compound, symmetry, system, theory, remark, result
monoclinic Zn-Pd-Ag compound Zn3PdAg, "C2/c, monoclinic", under 5 GPa pressure, r2SCAN meta-GGA, -, maximum first-shell bond length around zinc 2.983 Å; ΔV/V_0 -3.741 %
monoclinic Hf-Pt-Zn-Hg compound Hf2Pt2ZnHg, "C2/m, monoclinic", ε_biax = -0.8% in the (001) plane, r2SCAN meta-GGA, -, maximum first-shell bond length around zinc 3.206 Å; strain perpendicular to the (001) plane 0.795 %
orthorhombic Y-Zn-Al-Ga compound Y6Zn3AlGa2, "Immm, orthorhombic", "ε_[001] = +3.6%, uniaxial", r2SCAN meta-GGA, -, maximum first-shell bond length around zinc 3.703 Å; average Poisson strain -0.707 %
SnZn4Se5, Imm2, +1% biaxial strain in the (001) plane, r2SCAN meta-GGA, -, maximum first-shell bond length around zinc 2.611 Å; strain perpendicular to the (001) plane -1.457 %
MgZn2In2Se6, P1, +2% biaxial strain in the (100) plane, HSE06 hybrid DFT, -, maximum first-shell bond length around zinc 2.565 Å; strain perpendicular to the (100) plane -1.520 %
ZnTeO4, P2/c, at 8 GPa, HSE06 hybrid DFT, -, maximum first-shell bond length around zinc 2.114 Å; ΔV/V_0 -5.054 %
orthorhombic Ru-Cu-Zn-Cd compound Ru2Cu2Zn3Cd, "Fmmm, orthorhombic", ε_biax = -1% in the (001) plane, r2SCAN meta-GGA, -, maximum first-shell bond length around zinc 2.845 Å; strain perpendicular to the (001) plane 0.871 %
monoclinic Zn5S3Te2, "C2, monoclinic", "ε_[010] = +3%, uniaxial", HSE06 hybrid DFT, -, maximum first-shell bond length around zinc 2.648 Å; average Poisson strain -1.040 %
orthorhombic CsZnI3 (cesium zinc iodide), "Cmc21, orthorhombic", under 1.5 GPa pressure, r2SCAN meta-GGA, -, maximum first-shell bond length around zinc 2.648 Å; ΔV/V_0 -12.10 %
monoclinic Cu2ZnSnSe3Te, "Cm, monoclinic", ε_biax = -1.2% in the (001) plane, r2SCAN meta-GGA, -, maximum first-shell bond length around zinc 2.626 Å; strain perpendicular to the (001) plane 1.432 %
SrZn2F6, C2/m, -2.4% biaxial strain in the (001) plane, r2SCAN meta-GGA, -, maximum first-shell bond length around zinc 2.131 Å; strain perpendicular to the (001) plane 2.545 %
MgZnHg4Se4Te2, Cm, at 4 GPa, r2SCAN meta-GGA, -, maximum first-shell bond length around zinc 2.573 Å; ΔV/V_0 -6.949 %
monoclinic ZnV2O6 (zinc vanadium oxide), "C2, monoclinic", sheared by +1.8% between the [010] and [001] axes, GGA-PBEsol, doubtful, maximum first-shell bond length around zinc 1.956 Å
Mg2ZnO3, Cc, +1.2% biaxial strain in the (001) plane, r2SCAN meta-GGA, -, maximum first-shell bond length around zinc 1.996 Å; strain perpendicular to the (001) plane -0.795 %
orthorhombic Zr3PdPt2Zn3In3, "Imm2, orthorhombic", under 20 GPa pressure, r2SCAN meta-GGA, -, maximum first-shell bond length around zinc 3.221 Å; ΔV/V_0 -10.72 %
orthorhombic CaCdZn2S4 (calcium cadmium zinc sulfide), "Amm2, orthorhombic", "ε_[100] = -0.75%, uniaxial", r2SCAN meta-GGA, -, maximum first-shell bond length around zinc 2.408 Å; average Poisson strain 0.223 %
Mg4ZnCdS6, C2/m, at 15 GPa, r2SCAN meta-GGA, -, maximum first-shell bond length around zinc 2.475 Å; ΔV/V_0 -12.80 %
orthorhombic Y-Ru-Zn compound Y2Ru2Zn, "Immm, orthorhombic", -, r2SCAN meta-GGA, -, maximum first-shell bond length around zinc 2.636 Å